In2Al3BN6 [R3] | WC | calculated minimum direct band gap 1.591 eV
Ge₂Sn₄Se₅Te [P3m1, #156], shear strain of +1.5% between the [11̄00] and [112̄0] directions | HSE | calculated minimum direct band gap 0.452 eV
Sc₄Ag₄Te₇Se [R3m, #160], in the Sc₄In₄Te₇Se lattice | LDA | calculated minimum direct band gap 0.287 eV
Ca₂BiSbO₆ [R3̄, #148] | WC | calculated minimum direct band gap 3.003 eV
LiO2Br [Cmcm] | HSE06+D3(BJ) | calculated minimum direct band gap 4.169 eV
Mg₂PbZnS₄ [Pm, #6] | DD-r2SCANH | calculated minimum direct band gap 3.156 eV | median energy of optical transitions 6.780 eV
MgSnPBi [I212121] | HSE | calculated minimum direct band gap 0.472 eV | hole effective mass (harmonic mean over directions) 0.116 m₀
C₁₈H₁₀Cl₂ [P1̄, #2], under 6 GPa | GW (G0W0 from PBE) | calculated minimum direct band gap 1.954 eV
HfOI₂ [R3m, #160], under 0.5 GPa | rev-vdW-DF2 | calculated minimum direct band gap 1.042 eV
NaAgTlPO4 [I-4] | DSH | calculated minimum direct band gap 5.530 eV
C₄F₆ [R3̄m, #166], under 1.5 GPa | HSE06+D3 | calculated minimum direct band gap 7.640 eV
C₆H₆BIO₂ [P1̄, #2], under 0.5 GPa | HSE06+D3 | calculated minimum direct band gap 4.364 eV